First-principles data

Crystal, Symmetry, Case, Functional, Remark, Result
AgSc, -, "(110) thin film, about 7 Å thick", r2SCAN, -, density of states within about 0.2 eV of the Fermi level 1.048 states/eV per atom
MoSi4W, No. 65, -, r2SCAN, doubtful, density of states within about 0.2 eV of the Fermi level 0.070 states/eV per atom
C54 TiGe2, Fddd, "(001) surface, 11.0 Å film", PBE, -, density of states within about 0.2 eV of the Fermi level 0.761 states/eV per atom
La2Sb(100), No. 139, 7.0 Å film, PBE, -, density of states within about 0.2 eV of the Fermi level 1.610 states/eV per atom
PtSn4(001), No. 68, 9.6 Å film, PBEsol, doubtful, density of states within about 0.2 eV of the Fermi level 0.544 states/eV per atom
PtGe, -, "(010) film, about 7 Å thick", PBE, -, density of states within about 0.2 eV of the Fermi level 0.424 states/eV per atom
Mo3CrN4, P-3m1, "(10-10) surface, 9.7 Å film", r2SCAN, doubtful, density of states within about 0.2 eV of the Fermi level 0.541 states/eV per atom
CMoW, No. 156, -, vdW-DF, -, density of states within about 0.2 eV of the Fermi level 0.466 states/eV per atom; mean Fermi velocity 6.537 10⁵ m/s